Simulation summary

According to HSE06, Cu2AgInP2O8 (C2/m) (remark: doubtful: the cell and its end members may not have kept one structure) has an energy of mixing from Ag3InP2O8 and Cu3InP2O8 in the C2/m structure of -0.413 meV/atom.